Simulation summary

r2SCAN gives SrNi₂Ge in R-3m, No. 166 a magnetization M of 0.00 Bohr magnetons per atom.
r2SCAN predicts that PtAlGe in F-43m, No. 216 has a magnetization M of 0.00 Bohr magnetons per atom.